First-principles data

We ran PBEsol on HSE06 geometries on V$_{O}$–Ti$_{Zr}$ in monoclinic ZrO$_2$ (charge -1, spin 1/2, on the O site with 3 Zr at a mean 2.09 Å, about C1 symmetry, nucleus: O with 2 Zr at 2.03 to 2.12 Å and 1 Ti at 2.04 Å, 2.04 Å from the atom with the most spin) (remark: the sign means little, as η is near 1) and found that its ¹⁷O C$_Q$ is -0.58 MHz.